DFT results

Compound	Space group	Case	Functional	Remark	Result
La-Pt compound La₃Pt₄	R3̄	r2SCAN structure	r2SCAN + Boltzmann transport with a constant mean free path	this method missed its lab check; the mean Hall coefficient's sign depends on the scattering that is assumed; the bands' parts of the mean Hall coefficient nearly cancel, so unequal scattering could change even its sign	ordinary RH at 295 K (H ∥ a, low-field limit, negative if electron-like) -5.06 ×10⁻¹⁰ m³/C; ordinary Hall coefficient R0 in the low-field limit (T = 295 K, H ∥ c, negative for electrons) 7.83 ×10⁻¹⁰ m³/C; ordinary RH at 295 K (low-field limit, directional average, negative if electron-like) -0.766 ×10⁻¹⁰ m³/C
wurtzite Al₀.₇₅Sc₀.₂₅N alloyed with Mg and Hf at 2.08% and 2.08% of the cation sites, respectively	-	stress-free, one quasi-random Al34Sc12HfMgN48 cell	GGA-PBEsol	the same calculation in r2SCAN+rVV10 missed its lab check	kt² 18.6 %
bare W(110) slab	-	MoCl5 adsorbed on a full inhibitor layer of 1,2-ethanedithiol (bound by ethanedithiol → C2H4* + 2 S* + H2; 2.0 per nm²), less one molecule per cell,, 1.48 nm² cell, gas at 10 Pa	transition-state theory on optB88-vdW//r2SCAN+rVV10	not checked against measurements; the inhibitors move aside, over an unknown barrier; with estimated vibrations	log10(equilibrium coverage) of the molecularly adsorbed species at 400 °C, as a fraction of sites and with reactions neglected 0.0
a Si dangling bond (backed by two Ge and one Si) near the interface of HfO2/SiO2 on Si0.75Ge0.25(001) strained to Si	-	0.6 Å into the Si0.75Ge0.25 from interface 4, the lower (001) face of Si0.75Ge0.25 against SiO2, total charge 0, reaction: Si-H + NH3 → Si-NH2 + H2	HISS	one path at one site in one model; the bonds that change differ from those named; an end point may not be fully relaxed; more than one step, with one saddle converged; not checked against measurements	Ea (forward) 1.35 eV
free-standing brookite TiO₂(100) slab with 6 cation layers	-	indexed on a 9.2 × 5.4 × 5.1 Å cell, at +2% biaxial strain, bare	r2SCAN+rVV10	the same calculation in HSE06 missed its lab check; the k-mesh can miss a band edge	depth of the bulk valence band maximum below the average of the two surface vacuum levels 8.04 eV
adsorbed HBr on β-Ga₂O₃(010) after fluorination to 2.9 terminal plus 8.7 bridging F per nm²	-	coverage 0.73 per nm², intact	ωB97M-V//r2SCAN+rVV10	not checked against measurements; the surface is metastable, as it has a lower form; at best metastable, as a reacted form is lower in r2SCAN+rVV10	electronic adsorption energy ΔE_ads, exothermic negative -0.66 eV
alpha-quartz GeO₂	P3₁21	B on the Ge site (BGe), charge +1, spin 1, about C1 symmetry, nucleus: O with 1 B at 1.48 Å and 1 Ge at 1.83 Å, 2.4 Å from the atom with the most spin	HSE	a lower, rearranged state exists	atomic p spin population ρp (PAW sphere) 0.472 electrons
Al-terminated θ-CuAl2(110) / 2 atomic planes of rock-salt TiN(001) / Al-terminated θ-CuAl2(110) junction	-	listed from the bottom up, matched at 5:12:5 surface cells, strained by up to 2.8%, each crystal's close-packed rows turned from the last one's by 16° then 16°	r²SCAN	an idealized interface	interlayer separation d (TiN/upper CuAl₂) 2.19 Å; minimum N-Al distance at the interface between the TiN and the upper CuAl₂ 1.86 Å; minimum N-Cu distance at the interface between the TiN and the upper CuAl₂ 1.98 Å; minimum Ti-Al distance at the interface between the TiN and the upper CuAl₂ 2.73 Å; minimum Ti-Cu distance at the interface between the TiN and the upper CuAl₂ 2.70 Å
Ir	Fm3̄m	freestanding 0.68 nm thick membrane with (110) surface orientation, made, 5 atomic layers, with 9.5 H atoms/nm² adsorbed in an ordered layer on the top face, 300 K, current along [1-10]	PBEsol on rescaled r2SCAN geometries	not checked against measurements; functionals differ widely on its moments	ballistic electrical conductance per unit width with a rigid -0.2 eV shift of the Fermi level 12.1 G₀/nm; ballistic electrical conductance per unit width with a rigid -0.1 eV shift of the Fermi level 15.1 G₀/nm; ballistic electrical conductance per unit width with a rigid +0.1 eV shift of the Fermi level 13.6 G₀/nm; ballistic electrical conductance per unit width with a rigid +0.2 eV shift of the Fermi level 13.4 G₀/nm
polar orthorhombic Hf₀.₅Zr₀.₅O₂ (space group 29) with cation-site Ga at 6.25% and compensating O vacancies on 1.56% of the O sublattice	-	(111) film at +2% biaxial strain, one quasi-random Hf15Zr15Ga2O63 cell	r2SCAN+rVV10	not checked against measurements	direction-averaged clamped-strain static permittivity 26.6; static dielectric constant normal to the film at fixed strain 27.0; tr(ε∞)/3 4.82; κ along the long axis a (static, fixed strain) 20.7; static dielectric constant along b at fixed strain 28.2; clamped static relative permittivity along the polar axis c 30.8
isolated Cr atom on defective free-standing ML GaSe (one V_Se, upper face)	-	-	RPBE on r2SCAN+rVV10 geometries	the same calculation in r2SCAN+rVV10 missed its lab check; the highest hop lies on one face, not in the crossing	energy at the penetration transition state, referenced to the free atom -0.57 eV; transition-state energy for passing through the sheet, relative to an adatom on the pristine sheet 0.02 eV
amorphous multicomponent oxide with In, Ga and Zn cations in a mole ratio of 4:2:3	-	Zn atom (bonded to 5 O; 3.91 Å from the defect) at an O vacancy holding one H (charge -1; as H on metal; the missing O was bonded to 3 In; nearest metals In at 1.7 Å, In at 2.1 Å, In at 2.3 Å, Ga at 3.0 Å and Zn at 3.1 Å)	LAK on r2SCAN geometries	such values missed their lab check; a learned potential made the glass; it may ionize in a larger cell; metals trap two of the electrons, and in HSE06 such forms are almost never as stable as charge +1	⁶⁷Zn NQCC (C_Q) -16.1 MHz
C substitutional at the O site of freestanding single-layer BiOCl	-	-	dielectric-dependent range-separated hybrid r2SCAN	one charge is never the lowest in HSE06 (negative U); such values missed their lab check	(0/1-) level relative to the valence band maximum 2.41 eV; (0/1-) level's depth below the conduction band minimum 2.52 eV; vacuum-referenced (0/-1) charge transition level -6.40 eV; (1-/2-) level relative to the valence band maximum 2.41 eV; (1-/2-) level's depth below the conduction band minimum 2.52 eV; vacuum-referenced (-1/-2) charge transition level -6.40 eV
H₂ adsorbate on Ru/Si-terminated RuSi(110) in the CsCl structure	-	-	rev-vdW-DF2	-	shortest H-Ru distance (adsorbate H, surface Ru) 1.75 Å; intramolecular H–H bond length of the adsorbed species 0.89 Å
hydroxyl-covered monoclinic HfO₂(1̄11) with OH densities of 2.3 nm⁻² (terminal) and 2.3 nm⁻² (bridging)	-	C atom (in C9H24HfN3; bonded to 3 H and N; one of 3 alike) of the adsorbed product of the step O-H* + Hf(NEtMe)4 → O-Hf(NEtMe)3* + HNEtMe, coverage 0.76 per nm²	r2SCAN ΔSCF on r2SCAN+rVV10 geometries	its lab check passed, but had no case like this; the product may have lower forms	BE(C 1s) relative to E_vac of the surface prior to adsorption (single-line experimental calibration) 290.67 eV
gas-phase dissociation Zr(NEtMe)4 → Zr(NEtMe)3 + NEtMe	-	-	B2GP-PLYP-D3(BJ)//ωB97X-D3(BJ)	not checked against measurements	energy required to break the bond at T = 0 K 3.94 eV
N dangling bond (backed by two Si) with added H near the interface of SiO2 on Si3N4	-	6.6 Å into the amorphous Si3N4 from interface 2	r²SCAN	one site in one model; this method missed its lab check	N-H bond distance, charge state 0 1.014 Å; harmonic N-H bond-stretching frequency, q = 0 3464 1/cm; anharmonic N-H stretch vibration wavenumber, q = 0 3290 1/cm; harmonic N-D stretch wavenumber at charge state 0 2531 1/cm; anharmonic N-D stretch wavenumber at charge state 0 2438 1/cm
intermediate in the aqueous cleavage of the Zn-O bond of Zn(OH)(H2O)2-OZn(OH)(H2O)2 (a cluster model of an oxide of In, Ga, Zn or Sn, such as IGZO or ITO) by F⁻	-	3 further explicit waters, etchant at 1 mol/L, a path on which the metal first binds the new group; at this point: with the bond whole and a new group other than water on the metal	B3LYP-D4/C-PCM	-	Zn(central)–O(leaving) bond length 2.002 Å; length of the new Zn-F bond 1.929 Å; entering group–reaction centre–leaving group bond angle 113 degrees
bare Cu(111) slab	-	reaction HfCl4 → HfCl3* + Cl* at a full inhibitor layer of 2,2,6,6-tetramethyl-3,5-heptanedione (enol) (bound by Hthd → C11H19O2* + ½ H2; 1.3 per nm²), 1.48 nm² cell	r2SCAN+rVV10	not checked against measurements; an unconfirmed saddle; includes a rearrangement of the surface; the inhibitors move aside, over an unknown barrier	ΔETS (vs. separated reactants) -2.61 eV; increase in TS energy caused by the inhibitor, relative to the uninhibited surface, each at its best site -1.50 eV
beta-Si₃N₄	P6₃/m	Pt on the Si site (PtSi), charge -1, spin 1/2, about C1 symmetry, nucleus: Pt with 4 N at 1.97 to 2.12 Å, part of the defect and with the most spin	PBEsol on HSE06 geometries	transition-metal guests' couplings missed their lab check; the orbital term is left out, and may be large	axial hyperfine parameter b for platinum-195 (defined by A∥ = a + 2b) 285 MHz
amorphous SiBCN with 8% H (modelled as Si28B24N54C8H10)	-	reaction B-N + H2 → B-H + H-N of one molecule with one B-N bond, at one 1.49 Å bond picked as typical, with the attacked B bonded to 2 N and 1 C, and the leaving N to 1 B and 2 Si at angles of 104° and 129° to the bond, at the transition state	r2SCAN+rVV10	the glass is a bond-switching model; other bonds change too	partial-Hessian imaginary frequency (remaining host atoms fixed) 1213 1/cm; B–N distance (attacked atom to leaving atom) 1.82 Å; d(B–H) between the attacked atom and the attacking atom from the molecule 1.32 Å; distance of the transferred hydrogen from the incoming molecule's attacking hydrogen 1.04 Å; r(leaving N···transferred H) 1.34 Å
gaseous RuOCl2⁻	-	doublet, anion of: dichlorooxoruthenium	ωB97M-V//ωB97X-D3(BJ)	-	Eel(quartet) − Eel(doublet) 0.30 eV
reaction H2* → 2 H* on Ni/Si-terminated NiSi(111) precovered with 10.4 Si per nm²	-	1.16 nm² cell	RPBE//rev-vdW-DF2	-	reaction barrier measured from the adsorbed reactant 0.43 eV; reverse barrier height, Eb,rev, from products at infinite separation on the surface 1.61 eV; transition-state energy relative to the gas-phase reactant 0.45 eV; difference in gas-referenced transition-state energy between the covered and clean surfaces (covered − clean) 0.16 eV
gas-phase reaction Ir(CH2CHCH2)(CO)3 → Ir(CO)3 + CH2CHCH2	-	-	optB88-vdW//PBE0-D3(BJ)	not checked against measurements	enthalpy change for the reaction at 298 K 238.8 kJ mol⁻¹
an isolated pair of neutral Cl and Sc atoms	-	lowest electronic state found, head-on collision, by centre-of-mass energy	scalar-relativistic r2SCAN	not checked against measurements	minimum interatomic separation R_min in a collision at 1 eV 1.657 Å; minimum interatomic separation R_min in a collision at 3 eV 1.595 Å; minimum interatomic separation R_min in a collision at 10 eV 1.449 Å; minimum interatomic separation R_min in a collision at 30 eV 1.236 Å; minimum interatomic separation R_min in a collision at 100 eV 0.944 Å; minimum interatomic separation R_min in a collision at 300 eV 0.710 Å
amorphous multicomponent oxide with In, Ga and Zn cations in a mole ratio of 1:3:2	-	O atom (bonded to 2 In and 1 Ga; 3.17 Å from the defect) at interstitial H (charge -1; as a hydroxyl; nearest metals Zn at 2.4 Å, Zn at 2.5 Å, Zn at 2.8 Å, In at 2.9 Å and Ga at 2.9 Å)	r²SCAN	not checked against measurements; a learned potential made the glass; metals trap two of the electrons, and in HSE06 such forms are almost never as stable as charge +1; without the cell's charged background, about 0.2 eV higher per unit of positive charge; with the core hole its sign may differ	O 1s XPS binding energy shift (initial-state approximation) referenced to the mean of all O sites in the defect-free film -0.50 eV; change in the atom's initial-state O 1s binding energy on introducing the defect -0.14 eV
the reaction Mo((CH3)3CN)2Cl2* + Al(CH3)3* → Mo((CH3)3CN)2Cl* + Al(CH3)3Cl* on Mo(110)	-	-	harmonic transition-state theory on rev-vdW-DF2	this method missed its lab check on barriers; a pose with a barely broken bond is lower; only an estimate, as no saddle converged	log10 of the reverse rate coefficient in s⁻¹ per surface site at 300 °C, for unit coverages of the reacting species 11.9
V_O with added N near the a-SiO₂/a-InGaZnO₄ interface	-	0.3 Å into the amorphous SiO2 from interface 1	TASK	one site in one model; includes a wider rearrangement of the stack; the same calculation in HSE06 missed its lab check	+3/+1 trap level above the valence band edge of amorphous InGaZnO₄ 1.04 eV; +1/-1 trap level above the valence band edge of amorphous InGaZnO₄ 0.96 eV
NbSi₂ (niobium silicide)	P6₂22	freestanding 0.45-nm-diameter nanowire oriented along the [101̄0] direction, 9 atoms per repeat, as Nb3Si6	PBEsol on rescaled r2SCAN geometries	partly reconstructed from the ideal cut	electronic density of states at the Fermi energy, N(EF) 0.480 states/(eV atom)
isolated neutral S–Au diatomic system	-	lowest electronic state found, spin-unrestricted	scalar-relativistic r2SCAN	-	2M_S at R = 0.3 Å 1; 2M_S at R = 0.35 Å 1; 2M_S at R = 0.4 Å 1; 2M_S at R = 0.45 Å 1; 2M_S at R = 0.5 Å 1; 2M_S at R = 0.6 Å 1
nickel adatom on free-standing single-layer 1T-HfS₂	-	-	rev-vdW-DF2	-	equilibrium charge state at midgap 0.00 e
amorphous indium zinc oxide with an atomic In:Zn ratio of 1:3	-	O atom (bonded to 2 In and 2 Zn; 2.91 Å from the defect) at an O vacancy holding one H (charge +1; as H on metal; the missing O was bonded to 2 In and 2 Zn; nearest metals Zn at 1.8 Å, Zn at 2.3 Å, In at 2.5 Å, In at 2.6 Å and Zn at 2.8 Å)	r²SCAN	not checked against measurements; a learned potential made the glass; without the cell's charged background, about 0.2 eV higher per unit of positive charge; with the core hole its sign may differ	O 1s XPS binding energy shift (initial-state approximation) referenced to the mean of all O sites in the defect-free film -0.18 eV; change in the atom's initial-state O 1s binding energy on introducing the defect 0.11 eV